When IrMoO5 (space group Amm2, orthorhombic) (at 2 GPa) is calculated with PBEsol+DMFT, the long-time d-shell moment in the paramagnet (maximum over sites) is 0.059 Bohr magnetons, the max. instantaneous d moment is 1.581 Bohr magnetons and the mass enhancement factor is 1.036.
When Pd6SbTe2 (space group I4mm) (-0.5% biaxial strain in the (001) plane) is calculated with PBEsol+DMFT, the long-time d-shell moment in the paramagnet (maximum over sites) is 0.025 Bohr magnetons, the max. instantaneous d moment is 0.719 Bohr magnetons and the mass enhancement factor is 1.039.
We ran PBEsol+DMFT on Co6Cu2AgAl6 (space group Fmmm, orthorhombic) and found that its long-time d-shell moment in the paramagnet (maximum over sites) is 0.554 Bohr magnetons, its max. instantaneous d moment is 1.463 Bohr magnetons and its mass enhancement factor is 2.063.
When Mo2In2C (space group P63/mmc, hexagonal) is calculated with PBEsol+DMFT, the long-time d-shell moment in the paramagnet (maximum over sites) is 0.096 Bohr magnetons, the max. instantaneous d moment is 1.747 Bohr magnetons and the mass enhancement factor is 1.095.
When Cr3Al (space group Pm-3n) is calculated with PBEsol+DMFT, the long-time d-shell moment in the paramagnet (maximum over sites) is 0.177 Bohr magnetons, the max. instantaneous d moment is 1.981 Bohr magnetons and the mass enhancement factor is 1.278.
We ran PBEsol+DMFT on Pt2FeSi (space group Fmmm, orthorhombic) and found that its long-time d-shell moment in the paramagnet (maximum over sites) is 2.000 Bohr magnetons and its max. instantaneous d moment is 2.436 Bohr magnetons.
When moly disulfide (MoS2) (space group P-6m2, hexagonal) is calculated with PBEsol+DMFT, the long-time d-shell moment in the paramagnet (maximum over sites) is 0.048 Bohr magnetons and the max. instantaneous d moment is 1.726 Bohr magnetons.
When ZrTiSi (space group P4/nmm) is calculated with PBEsol+DMFT, the long-time d-shell moment in the paramagnet (maximum over sites) is 0.188 Bohr magnetons, the max. instantaneous d moment is 1.637 Bohr magnetons and the mass enhancement factor is 1.133.
We ran PBEsol+DMFT on Mn3Al5 (space group Cmmm, orthorhombic) (+1.5% biaxial strain parallel to (001), zero out-of-plane strain) and found that its long-time d-shell moment in the paramagnet (maximum over sites) is 2.445 Bohr magnetons and its max. instantaneous d moment is 2.878 Bohr magnetons.
We ran PBEsol+DMFT on WMo2TaO8 (space group P2/m) and found that its long-time d-shell moment in the paramagnet (maximum over sites) is 0.585 Bohr magnetons, its max. instantaneous d moment is 1.772 Bohr magnetons and its mass enhancement factor is 1.513.
We ran PBEsol+DMFT on Mn2Pt2Ni3 (space group Cmmm) and found that its long-time d-shell moment in the paramagnet (maximum over sites) is 3.751 Bohr magnetons and its max. instantaneous d moment is 3.878 Bohr magnetons.
When HfNi2Si2 (space group I4/mmm) (-1% uniaxial strain along [110]) is calculated with PBEsol+DMFT, the long-time d-shell moment in the paramagnet (maximum over sites) is 0.056 Bohr magnetons, the max. instantaneous d moment is 0.963 Bohr magnetons and the mass enhancement factor is 1.137.
When C32H22CuN8O4S4 (space group P1, triclinic) (at 4 GPa) is calculated with PBEsol+DMFT, the long-time d-shell moment in the paramagnet (maximum over sites) is 0.079 Bohr magnetons, the max. instantaneous d moment is 0.376 Bohr magnetons and the mass enhancement factor is 1.032.
When La3Fe2Ge4 (space group C2/m, monoclinic) ([100]–[010] shear strain: +2.4%) is calculated with PBEsol+DMFT, the long-time d-shell moment in the paramagnet (maximum over sites) is 0.705 Bohr magnetons, the max. instantaneous d moment is 1.911 Bohr magnetons and the mass enhancement factor is 1.501.
When Cs3CrO8 (space group I-42m, tetragonal) is calculated with PBEsol+DMFT, the long-time d-shell moment in the paramagnet (maximum over sites) is 1.128 Bohr magnetons and the max. instantaneous d moment is 1.847 Bohr magnetons.
When W2VSe4Te2 (space group P3m1) (-3% biaxial strain in the (0001) plane) is calculated with PBEsol+DMFT, the long-time d-shell moment in the paramagnet (maximum over sites) is 0.929 Bohr magnetons, the max. instantaneous d moment is 2.107 Bohr magnetons and the mass enhancement factor is 1.701.
We ran PBEsol+DMFT on Ni11Si5 (space group Pm-3m, cubic) and found that its long-time d-shell moment in the paramagnet (maximum over sites) is 0.084 Bohr magnetons, its max. instantaneous d moment is 0.993 Bohr magnetons and its mass enhancement factor is 1.332.
When Ba2PrRuO6 (space group P4/mmm, tetragonal) (under uniaxial strain of +4.5% in the [100] direction, other dimensions fixed) is calculated with PBEsol+DMFT, the long-time d-shell moment in the paramagnet (maximum over sites) is 2.254 Bohr magnetons and the max. instantaneous d moment is 2.589 Bohr magnetons.
When Mn3FeNi2 (space group P4/mmm, tetragonal) is calculated with PBEsol+DMFT, the long-time d-shell moment in the paramagnet (maximum over sites) is 3.497 Bohr magnetons and the max. instantaneous d moment is 3.660 Bohr magnetons.
When TiPd6Ge6 (space group P6/mmm) is calculated with PBEsol+DMFT, the long-time d-shell moment in the paramagnet (maximum over sites) is 0.762 Bohr magnetons, the max. instantaneous d moment is 1.750 Bohr magnetons and the mass enhancement factor is 1.386.
When MoMn2Al5 (space group I4/mmm, tetragonal) (under uniaxial strain of -4.5% in the [100] direction, other dimensions fixed) is calculated with PBEsol+DMFT, the long-time d-shell moment in the paramagnet (maximum over sites) is 2.113 Bohr magnetons and the max. instantaneous d moment is 2.672 Bohr magnetons.
When Ti2VAu (space group P4/mmm, tetragonal) is calculated with PBEsol+DMFT, the long-time d-shell moment in the paramagnet (maximum over sites) is 0.481 Bohr magnetons, the max. instantaneous d moment is 1.964 Bohr magnetons and the mass enhancement factor is 1.308.
When Fe4IrGa5 (space group P4/mmm, tetragonal) is calculated with PBEsol+DMFT, the long-time d-shell moment in the paramagnet (maximum over sites) is 0.722 Bohr magnetons, the max. instantaneous d moment is 1.821 Bohr magnetons and the mass enhancement factor is 1.770.
When Hf4Fe4Cu2Rh2AlIn3 (space group Fmm2, orthorhombic) (-1% biaxial strain parallel to (001)) is calculated with PBEsol+DMFT, the long-time d-shell moment in the paramagnet (maximum over sites) is 0.890 Bohr magnetons, the max. instantaneous d moment is 1.858 Bohr magnetons and the mass enhancement factor is 1.973.
When Ni2AgAuSe8 (space group C2/m, monoclinic) is calculated with PBEsol+DMFT, the long-time d-shell moment in the paramagnet (maximum over sites) is 0.177 Bohr magnetons, the max. instantaneous d moment is 1.095 Bohr magnetons and the mass enhancement factor is 1.197.
We ran PBEsol+DMFT on Mn2Cl2BrI (space group R3m, rhombohedral) (uniaxially strained by +0.5% along [0001]) and found that its long-time d-shell moment in the paramagnet (maximum over sites) is 4.880 Bohr magnetons and its max. instantaneous d moment is 4.892 Bohr magnetons.
We ran PBEsol+DMFT on RuTiTaO6 (space group P42nm, tetragonal) (-1% biaxial strain parallel to (001)) and found that its long-time d-shell moment in the paramagnet (maximum over sites) is 0.912 Bohr magnetons and its max. instantaneous d moment is 1.411 Bohr magnetons.
We ran PBEsol+DMFT on Ti4AlC2O (space group P-6m2) (on the lattice of Ti4GaC2O) and found that its long-time d-shell moment in the paramagnet (maximum over sites) is 0.062 Bohr magnetons, its max. instantaneous d moment is 1.562 Bohr magnetons and its mass enhancement factor is 1.142.
We ran PBEsol+DMFT on Mn2FeGa (space group P4/mmm, tetragonal) and found that its long-time d-shell moment in the paramagnet (maximum over sites) is 2.080 Bohr magnetons and its max. instantaneous d moment is 2.738 Bohr magnetons.
When Ba2RhAu (space group R3m, rhombohedral) is calculated with PBEsol+DMFT, the long-time d-shell moment in the paramagnet (maximum over sites) is 0.099 Bohr magnetons, the max. instantaneous d moment is 1.006 Bohr magnetons and the mass enhancement factor is 1.107.
When Zn2V3MnO8 (space group R-3m, rhombohedral) (-1.5% biaxial strain parallel to (0001)) is calculated with PBEsol+DMFT, the long-time d-shell moment in the paramagnet (maximum over sites) is 4.555 Bohr magnetons and the max. instantaneous d moment is 4.608 Bohr magnetons.
We ran PBEsol+DMFT on Pd3Si4 (space group C2/m, monoclinic) and found that its long-time d-shell moment in the paramagnet (maximum over sites) is 0.000 Bohr magnetons, its max. instantaneous d moment is 0.765 Bohr magnetons and its mass enhancement factor is 1.008.